DFT results

Crystal, Symmetry, Functional, Result
Ca6MoO8, "I4/mmm, No. 139", r2SCAN+U, net magnetization 0.00 μB/atom
Sc4GeP2, "Cmcm, No. 63", r2SCAN, logarithmic derivative of the magnetic moment with respect to volume 0.55; modulus of hydrostatic compression 89.1 GPa
TaMn2Pt8, "C2/m, No. 12", r2SCAN, average Bader volume of Ta 11.5 Å^3; average Bader volume of Mn 10.1 Å^3; average Bader volume of Pt 17.0 Å^3
Mg4RhCu, I422, r2SCAN, electron occupation of the 4d subshell per rhodium atom 9.0; Rh 4d-band center vs. E_F (occupied states) -2.23 eV; electron occupation of the 3d subshell per copper atom 9.8; Cu 3d-band center vs. E_F (occupied states) -3.25 eV
C5H13ClN2O2, "P2_1, No. 4", r2SCAN+rVV10, VB1–VB2 splitting 0.00 eV
NaZn(SO4)F, C2/c, r2SCAN shifted to the HSE06 gap, RI (long-wavelength limit) 1.59; ε_inf 2.51; refractive index at a wavelength of 589 nm 1.60; long-wavelength birefringence 0.013; birefringence at 589 nm 0.014; Abbe number 81
Li3Tl2, "R-3m, No. 166", r2SCAN, minimum Li–Li interatomic distance 2.77 Å; minimum lithium–thallium bond distance d_min 2.84 Å
Ca3Y5S8, "R-3m, No. 166", r2SCAN, reflectance dip wavelength 450 nm; R at the reflectance dip 3 %
Ba3Au3Zn8, C2/m, r2SCAN, N(E_F) with SOC 0.36 per eV per atom
CaMg6Zr, "P-6m2, No. 187", r2SCAN, interband part of Im ε(ω) at a photon energy of 0.5 eV 69; interband part of Im ε(ω) at a photon energy of 0.75 eV 54; interband part of Im ε(ω) at a photon energy of 1 eV 49; interband part of Im ε(ω) at a photon energy of 1.25 eV 31; interband part of Im ε(ω) at a photon energy of 1.5 eV 21; interband part of Im ε(ω) at a photon energy of 2 eV 14
MnNp2N3, "Immm, No. 71", r2SCAN, ΔH_f -1.40 eV/atom
C8H12MgN2O8, "P2_1/c, No. 14", HSE06, calculated min. direct gap 5.74 eV; calculated band gap in the presence of spin-orbit coupling 5.71 eV
Cs3CaSn2F9, P-3m1, HSE06, calculated band gap E_g 4.11 eV
MnNiPtAl, "F-43m, No. 216", r2SCAN, R at λ = 450 nm 44 %; R at λ = 550 nm 42 %; R at λ = 633 nm 46 %; R at λ = 650 nm 47 %
CrMn2Ru, Fm-3m, r2SCAN, ΔH_f -0.15 eV/atom
Cu3Zn2, "Fdd2, No. 43", r2SCAN, C44 64.0 GPa; C55 44.1 GPa; C66 20.9 GPa